- fluorinated monoclinic HfO2(-111), with 18.3 F per nm², reaction Hf(dmae)2* + 2 F* → Hf vacancy + HfF2(dmae)2(g) (dmae = 2-dimethylaminoethoxide) at a top Hf atom (originally bonded to already come out onto the surface, 6.3 Å from its site, and has 6 F), in a rebuilt form of the surface, 1.31 nm² cell: r2SCAN+rVV10 (remark: not checked against measurements; includes a rearrangement of the surface; the last uptake includes an O atom's return to its site; the surface has many rebuilt forms, and lower ones may exist; the surface is metastable, as it has a lower form) etch product desorption energy 4.16 eV
- alpha-AlF3(11-20), reaction AlCl* + 2 F* → Al vacancy + AlF2Cl(g) at a top Al atom (originally bonded to 5 F), 1.39 nm² supercell: ωB97M-V//r2SCAN+rVV10 (remark: not checked against measurements) etch product desorption energy 4.03 eV
- AgCl(100), reaction Ag(NMe2)* → Ag vacancy + Ag(NMe2)(g) at a top Ag atom (originally bonded to 4 Cl), 1.81 nm² cell: HSE06-D3(BJ)//r2SCAN+rVV10 (remark: not checked against measurements; includes a rearrangement of the surface; the whole slab distorted, so it may not be the real surface) etch product desorption energy 3.03 eV
- fluorinated α-Al2O3(0001), with 10.2 F per nm², reaction AlH2* + F* → Al vacancy + AlH2F(g) at a top Al atom (originally bonded to 3 F and 3 O), in a rebuilt form of the surface, 1.37 nm² cell: r2SCAN+rVV10 (remark: not checked against measurements; a state may be metastable; the starting site has a lower form; the surface has many rebuilt forms, and lower ones may exist) etch product desorption energy 3.40 eV
- HfF4 (amorphous), reaction Hf(HCOO)4* → Hf vacancy + Hf(HCOO)4(g) at a top Hf atom (originally bonded to 6 F), 1.39 nm² supercell: rev-vdW-DF2//r2SCAN+rVV10 (remark: not checked against measurements; one site of one small amorphous model) etch product desorption energy 3.30 eV
- surface-fluorinated β-Ga2O3(010), 11.6 F nm⁻², reaction Ga(NH3)* + 3 F* → Ga vacancy + GaF3(NH3)(g) at a top Ga atom (originally bonded to 3 F and 2 O), 1.37 nm² supercell: r2SCAN+rVV10 (remark: not checked against measurements; the surface is metastable, as it has a lower form) etch product desorption energy 5.44 eV
- HfF4 surface with (100) orientation, reaction Hf(CO)2* + 4 F* → Hf vacancy + HfF4(CO)2(g) at a top Hf atom (originally bonded to 6 F), 1.52 nm² supercell: rev-vdW-DF2//r2SCAN+rVV10 (remark: not checked against measurements) etch product desorption energy 2.84 eV
- NiCl2 surface with (10-14) orientation, reaction Ni(OH)2* → Ni vacancy + Ni(OH)2(g) at a top Ni atom (originally bonded to 5 Cl), 1.44 nm² supercell: rev-vdW-DF2//r2SCAN+rVV10 (remark: not checked against measurements) etch product desorption energy 3.28 eV
- fluorinated wz-ZnO(10-10), 11.9 F nm⁻², reaction Zn(NMe3)* + 2 F* → Zn vacancy + ZnF2(NMe3)(g) at a top Zn atom (originally bonded to 4 F and 1 O), 1.34 nm² supercell: RPBE//r2SCAN+rVV10 (remark: not checked against measurements; a state may be metastable; the surface is metastable, as it has a lower form) etch product desorption energy 0.91 eV
- CoCl2 surface with (10-14) orientation, reaction Co(NMe3)2* + 2 Cl* → Co vacancy + CoCl2(NMe3)2(g) at a top Co atom (originally bonded to 5 Cl), 1.49 nm² supercell: ωB97M-V//r2SCAN+rVV10 (remark: not checked against measurements) etch product desorption energy 1.94 eV
- GaF3(01-12) with a single GaF3 unit added, reaction GaCl3* → GaCl3(g) at the added Ga atom (originally bonded to 6 F), 2.01 nm² supercell: ωB97M-V//r2SCAN+rVV10 (remark: not checked against measurements) etch product desorption energy 2.18 eV
- bare rutile TiO2(110), reaction Ti(CF3COO)4* + 4 H* (on O) → Ti vacancy holding 4 H + Ti(CF3COO)4(g) at a top Ti atom (originally bonded to 5 O), 1.15 nm² cell: RPBE//r2SCAN+rVV10 (remark: not checked against measurements; a state may be metastable; crowded by its periodic images; sensitive to the slab's thickness) etch product desorption energy 0.15 eV
- BaF2(111), reaction BaI* + F* → Ba vacancy + BaFI(g) at a top Ba atom (originally bonded to 7 F), 1.48 nm² cell: rev-vdW-DF2//r2SCAN+rVV10 (remark: not checked against measurements) etch product desorption energy 5.44 eV
- m-ZrO2(-111) fluorinated to 18.0 F per nm², reaction Zr(HCOO)4* → Zr vacancy + Zr(HCOO)4(g) at a top Zr atom (originally bonded to already come out onto the surface, 6.4 Å from its site, and has 6 F), restructured surface, 1.33 nm² supercell: ωB97M-V//r2SCAN+rVV10 (remark: not checked against measurements; includes a rearrangement of the surface; the surface has many rebuilt forms, and lower ones may exist; the surface is metastable, as it has a lower form) etch product desorption energy 4.18 eV
- LaF3 surface with (0001) orientation, reaction La(HCOO)* + 2 F* → La vacancy + LaF2(HCOO)(g) at a top La atom (originally bonded to 9 F), 1.33 nm² supercell: rev-vdW-DF2//r2SCAN+rVV10 (remark: not checked against measurements) etch product desorption energy 5.14 eV
- InF3 surface with (01-12) orientation, reaction In(CH3)* + 2 F* → In vacancy + InF2(CH3)(g) at a top In atom (originally bonded to 6 F), 1.17 nm² supercell: ωB97M-V//r2SCAN+rVV10 (remark: not checked against measurements) etch product desorption energy 3.62 eV
- fluorinated bixbyite In2O3(111), with 3.4 F per nm², reaction In(CH3)2* + F* → In vacancy + InF(CH3)2(g) at a top In atom (originally bonded to 3 O and 3 F), 1.78 nm² cell: HSE06-D3(BJ)//r2SCAN+rVV10 (remark: not checked against measurements; a state may be metastable) etch product desorption energy 2.49 eV
- SnF4(001), reaction Sn(acac)* + 3 F* → Sn vacancy + SnF3(acac)(g) at a top Sn atom (originally bonded to 6 F), 1.65 nm² cell: r2SCAN+rVV10 (remark: not checked against measurements) etch product desorption energy 4.65 eV
- m-ZrO2(-111) fluorinated to 18.0 F per nm², reaction Zr(PMe3)* + 4 F* → Zr vacancy + ZrF4(PMe3)(g) at a top Zr atom (originally bonded to already come out onto the surface, 6.4 Å from its site, and has 6 F), restructured surface, 1.33 nm² supercell: HSE06-D3(BJ)//r2SCAN+rVV10 (remark: not checked against measurements; a state may be metastable; the surface has many rebuilt forms, and lower ones may exist; the surface is metastable, as it has a lower form) etch product desorption energy 2.91 eV
- CdF2 surface with (111) orientation, reaction CdCl* + F* → Cd vacancy + CdFCl(g) at a top Cd atom (originally bonded to 7 F), 1.50 nm² supercell: HSE06-D3(BJ)//r2SCAN+rVV10 (remark: not checked against measurements) etch product desorption energy 4.20 eV
- AlOF (amorphous), reaction AlCl* + 2 F* → Al vacancy + AlF2Cl(g) at a top Al atom (originally bonded to 4 F and 2 O), restructured surface, 1.39 nm² supercell: RPBE//r2SCAN+rVV10 (remark: not checked against measurements; one site of one small amorphous model) etch product desorption energy 2.80 eV
- adatom on Mo(110), reaction Mo(CO)* → Mo(CO)(g) at the added Mo atom (originally bonded to 4 Mo), 1.75 nm² supercell: RPBE//r2SCAN+rVV10 (remark: not checked against measurements) etch product desorption energy 5.60 eV
- CuCl2(001), reaction Cu(OCH3)* + Cl* → Cu vacancy + CuCl(OCH3)(g) at a top Cu atom (originally bonded to 4 Cl), 1.67 nm² cell: HSE06-D3(BJ)//r2SCAN+rVV10 (remark: not checked against measurements; a lower magnetic state may exist; its electronic state is in doubt) etch product desorption energy 3.97 eV